First-principles data

hybrid DFT (HSE06) predicts that a Zn(Ga) center in trigonal GaBAs2 (P3m1, trigonal) (1 in 9) has a calculated E_gap (HOMO-LUMO) of 0.000 eV.